Computed values

1. monoclinic HfO2 (#14), Ag-for-Hf substitution, M_tot = 0 μ_B at q = -1, M_tot = 1 μ_B at q = -2: DFT-r2SCAN (remark: such barriers missed their lab check, and real ones can be far lower) classical activation energy for electron capture at charge -1, from the CC diagram 0.97 eV, Marcus barrier for electron capture in charge state -1 0.97 eV
2. β-Si3N4, Rh-for-Si substitution, M_tot = 0 μ_B at q = -3, M_tot = 1 μ_B at q = -4: DFT-r2SCAN (remark: one charge is never the lowest (negative U); the spin is unsure; an unsure charge correction; such barriers missed their lab check, and real ones can be far lower) classical activation energy for electron capture at charge -3, from the CC diagram 0.01 eV, Marcus barrier for electron capture in charge state -3 0.00 eV, Marcus hole-capture barrier, q = -4 2.13 eV
3. wurtzite GaN (P63mc), interstitial Ga, net spin 0 μB at charge +3 and 1 μB at charge +2: DD-r²SCAN (remark: such barriers missed their lab check, and real ones can be far lower) classical hole-capture energy barrier from the crossing of the configuration-coordinate curves, initial charge +2 0.81 eV
4. 4H-SiC (P63mc), Be on C's site, on the quasi-cubic site of C, net spin 2 μB at charge 0 and 1 μB at charge -1: DFT-r2SCAN (remark: the same atoms are lower as another defect; the spin is unsure; from an extrapolated curve; such barriers missed their lab check, and real ones can be far lower) classical activation energy for electron capture at charge 0, from the CC diagram 0.51 eV, classical hole-capture energy barrier from the crossing of the configuration-coordinate curves, initial charge -1 0.52 eV